First-principles data

compound, case, functional, remark, segregation energy from a substitutional site in bulk Mo (negative if bound) (most stable site) [eV]
Ar at the Σ3 (111)[1-10] symmetric tilt grain boundary in bcc Mo, one solute atom per 0.69 nm², PBEsol, the same calculation in r2SCAN missed its lab check, -1.61